Computed values

Task: estimate the hybrid DFT (HSE06) result for NbMo2Te6 in C2/m (remark: doubtful).
Answer: N(E) within ~0.2 eV of E_F 0.175 states/eV per atom

Q: What does r²SCAN+rVV10 give for Ti4GaC2O in P-6m2?
A: The N(E) within ~0.2 eV of E_F is 0.358 states/eV per atom.

Q: What does DFT (r2SCAN) give for Fe7Ni in Pmmm?
A: The N(E) within ~0.2 eV of E_F is 0.546 states/eV per atom, the spin polarization around the Fermi energy is -50.89 % and the largest on-site spin moment is 2.998 μ_B.

Q: What does N12 give for RbIrSbO6 in P312 (+1.8% shear strain between [11-20] and [0001])?
A: The N(E) within ~0.2 eV of E_F is 0.434 states/eV per atom, the spin polarization around the Fermi energy is 48.89 %, the largest on-site spin moment is 1.254 μ_B, the strain energy is 0.185 meV atom⁻¹ and the shear stress τ is 0.202 GPa.